Simulation summary

Formula  System  Method  Pd–O(carboxyl) Wiberg bond index
aqueous [Pd(C2O4)2]²⁻  square planar, singlet, ligand bound by 4 carboxyl O; ligand, in any protonation state: oxalate  ωB97M-V/SMD//B3LYP-D4 with no outer waters  0.34